| crystal | space group | case | experiment | functional | remark | result |
|---|---|---|---|---|---|---|
| ordered TbTe0.25S0.75 | #194 | (10-12) face | - | r²SCAN+rVV10 | - | γ_surf 1.11 J m⁻² |
| In3PTe3 | #31 | - | - | DFT-r2SCAN | - | theoretical density 5.37 g/cm3; energy above the convex hull of competing phases 19 meV atom⁻¹; energy of cohesion 2.90 eV/atom |
| TiSn2O6 | #136 | - | - | G0W0@r²SCAN, with spin-orbit coupling where it matters, averaged at 300 K, over all directions | - | mean effective mass of conduction electrons from one-shot GW 1.046 m_e |
| Na2HgS2 | #61 | - | - | DFT-HSE06 | - | calculated Eg 3.27 eV |
| InZr3N2 | #194 | - | - | PBEsol with the coupling to phonons | - | electronic specific heat coefficient γ 11.70 mJ/(mol K²) |
| ordered Ge0.125Si0.875 | #215 | - | - | r²SCAN with independent particles and G0W0's gap, at long wavelengths | - | IPA birefringence Δn(0) in the static limit 0.000; independent-particle refractive index in the long-wavelength limit 3.31 |
| BiSbSeBr | #166 | - | - | DFT-r2SCAN | - | cell volume per atom 33.9 Å³/atom |
| Tm5Pt2Te2 | #64 | - | - | DFT-r2SCAN | without scattering by electrons; metallic, and in good metals electrons carry most of the heat; the lattice part leaves out scattering by electrons, so may be too high | lattice contribution to the thermal conductivity along a at room temperature (Boltzmann transport, r2SCAN functional) 1.02 W m-1 K-1; lattice thermal conductivity along the b axis at room temperature (BTE, r2SCAN) 1.10 W m-1 K-1; c-axis lattice thermal conductivity at room temperature from the Boltzmann transport equation with r2SCAN 1.14 W m-1 K-1; κL (avg., isotopically pure, 300 K, r2SCAN-BTE) 1.09 W m-1 K-1; phonon thermal conductivity κph in the direction where it is highest, from the Boltzmann equation with r2SCAN at room temperature 1.14 W m-1 K-1 |
| Sr2AuSb | #225 | - | - | phonons at Γ and the response to a field (r²SCAN+rVV10) | - | εs (AMSET input) 29.1; effective polar-mode energy Epo 17 meV |
| Y5Co19P12 | #189 | - | - | DFT-r2SCAN | - | imaginary part of the interband dielectric function averaged over 800–2500 nm 31.4; ⟨σ_abs⟩/V over the 700–1350 nm band for a small sphere in H₂O 4.4 μm² per μm³; ⟨σ_abs⟩/V over the 400–700 nm band for a small sphere in H₂O 14.6 μm² per μm³ |
| NdZnGa3 | I4mm | - | - | r²SCAN with the coupling to phonons | - | Sommerfeld coefficient γ (r2SCAN, SOC-corrected where applicable) 2.68 mJ/(mol K²) |
| MgNi3Si2 | Imm2 | - | - | DFT-PBEsol | - | theoretical density 5.54 g/cm3; energy above the convex hull of competing phases 27 meV atom⁻¹; density of states at the Fermi level 0.28 per eV per atom |
| Mn2Pd5Sn | Pbam | (100) surface | - | r²SCAN+rVV10 | - | γ_surf 1.82 J m⁻² |
| ZnAl5 | #123 | - | - | vdW-DF3-opt2 | - | theoretical density 3.43 g/cm3; energy above the convex hull of competing phases 5 meV atom⁻¹; density of states at the Fermi level 0.38 per eV per atom |
| Ca3Al2O6 | #146 | (0001) face | - | DFT-r2SCAN | - | γ_surf 1.23 J m⁻² |
| Hf3C2O | C2/m | wavelength: 633, thickness: 10 | - | DFT-PBEsol | - | smallest eigenvalue of the plasma frequency tensor 3.97 eV; median-to-maximum ratio of the plasma frequencies along the three principal axes 0.71; reflectance at 633 nm 56 %; −ε1/ε2 at 633 nm 0.66; CIE 1976 lightness (L*) 70; color coordinate a* 11 |
| Sc3PbB | Pm-3m | - | - | DFT-r2SCAN | - | shear modulus G 72 GPa; E-modulus 169 GPa |
| AgZn3 | #187 | - | AgZn3 (P63/mmc): formation enthalpy = -21.8 kJ/mol (298 K) | DFT-r2SCAN | - | formation energy from the elements -0.02 eV/atom |
| Ca2YNbO6 | #14 | - | - | r²SCANh | - | formation energy from the elements -3.40 eV/atom |
| W2Si | #140 | - | - | DFT-r2SCAN | - | cell volume per atom 14.4 Å³/atom |
| Cu3Se2S | #63 | - | - | Boltzmann equation in r²SCAN | without scattering by electrons; metallic, and in good metals electrons carry most of the heat; the lattice part leaves out scattering by electrons, so may be too high | highest-to-lowest directional ratio of lattice thermal conductivity κl at room temperature obtained by solving the BTE with r2SCAN force constants 2.90; lattice thermal conductivity along the least conductive direction at room temperature (BTE, r2SCAN) 1.10 W m-1 K-1; directionally averaged lattice thermal conductivity κL at room temperature from the r2SCAN phonon BTE 2.41 W m-1 K-1 |
| Cd3BeO4 | #121 | - | - | DFT-r2SCAN | - | theoretical density 6.48 g/cm3; energy above the convex hull of competing phases 129 meV atom⁻¹; energy of cohesion 3.84 eV/atom |
| K2NaCrF6 | Fm-3m | - | - | DFT-HSE06 | - | HSE06 maximum zone-center phonon frequency without the non-analytical term correction 558 cm^-1; band strength A of the most intense infrared absorption with the HSE06 hybrid functional 1255 km/mol per formula unit; HSE06 total integrated infrared absorption intensity per unit volume 13.83 km/mol per Å³; HSE06 IR intensity ratio I_max/ΣI 63 %; position of the strongest IR peak (HSE06) 527 cm^-1 |
| CaScO(BO3) | #62 | - | - | DFT-r2SCAN | without LO-TO splitting | highest optical phonon frequency at Γ 1363 cm^-1 |